- TlCuCdS2 (#119): HSE06 hybrid DFT theoretical least direct gap 1.76 eV, theoretical band gap with spin-orbit coupling 1.58 eV
- Sr4TiMo3O12 (#123), (112)-oriented surface: r2SCAN meta-GGA work function 3.2 eV
- Hf2Si3 (#59): r2SCAN+rVV10 net moment 0.0 μB/atom
- Hf3Mo (#166): r2SCAN meta-GGA bulk modulus 132 GPa
- B6O7N5H11 (P21): HSE06+D3 net moment 0.0 μB/atom
- AgSn2Sb3 (Cc), (22-1) surface: r2SCAN+rVV10 surface energy 0.6 J/m2
- Rb2CdZn4As4 (#63), (100)-oriented surface: r2SCAN meta-GGA surface energy 0.4 J/m2
- ordered Mg0.5Zn0.5Se (#31): Meep, on r2SCAN+rVV10 with the gap of HSE06 efficiency of a flat lens's zone at 532 nm 52 %
- Na2AgAl4Ge2 (I4/mmm), spin-orbit: if heavy: phonons alone in r2SCAN, at 300 K phonon-limited resistivity at 300 K in r2SCAN, with any correction for spin-orbit coupling 24.26 μΩ cm, mean free path of electrons at 300 K in r2SCAN, with any correction for spin-orbit coupling 15.6 nm
- LuMoC2 (P63/mmc): DFT (PBEsol) density 10.59 g/cm³, energy above competing phases 35 meV/atom, states at Fermi level 0.49 per eV per atom
- BaSr4MoN4 (#125): r2SCAN meta-GGA energy of formation -0.8 eV/atom
- CsBa2SiO4F (#140): r2SCAN meta-GGA electronic permittivity by r2SCAN 3.15